DFT results

| Compound | Space group | System | Functional | Remark | Result |
|---|---|---|---|---|---|
| cubic RuSi | Pm-3m, cubic | Ag in solid solution, rich limits from the elemental reference phases or the onset of spontaneous vacancy formation, neglecting secondary compound phases | RPBE on r2SCAN geometries | the same calculation in r2SCAN missed its lab check; may not be converged with the cell's size; this route is in doubt | equilibrium activation energy of diffusion by Ru vacancies, from its most stable site (Ru-rich) 5.40 eV; equilibrium activation energy of diffusion by Si vacancies, from its most stable site (Ru-rich) 2.30 eV; equilibrium activation energy of diffusion by Ru vacancies, from its most stable site (Si-rich) 3.98 eV; equilibrium activation energy of diffusion by Si vacancies, from its most stable site (Si-rich) 2.77 eV |
| In-Zn-O in the amorphous phase (In:Zn at. ratio 2:1) | - | Zn atom (bonded to 5 O; 3.82 Å from the defect) at an O vacancy (charge 0; the missing O was bonded to 3 In and 1 Zn; nearest metals Zn at 1.8 Å, In at 1.8 Å, In at 2.5 Å, In at 2.7 Å and Zn at 3.8 Å) | r²SCAN | not checked against measurements; a learned potential made the glass; with the core hole its sign may differ | initial-state Zn 1s binding-energy shift (relative to its element's mean in the defect-free film) -0.20 eV; initial-state Zn 1s binding-energy shift (relative to the same atom without the defect) -0.03 eV |
| OOH on (CH3)3CN-precovered Mo(110) (2.9 (CH3)3CN/nm²) | - | slab area 1.75 × 10⁻¹⁴ cm² per cell | rev-vdW-DF2 | this method missed its lab check on clean surfaces; an adsorbed state may be short-lived; only a state on top of the layer, and a chemisorbed one may have been missed | formation energy (against H2O(g) and H2(g)) 4.55 eV |
| hexagonal TaN | P-62m, hexagonal | migration of the cobalt interstitial | optB86b-vdW on r2SCAN geometries | not checked against measurements | migration barrier (along [001]) 1.71 eV; migration barrier (in all three dimensions) 2.82 eV |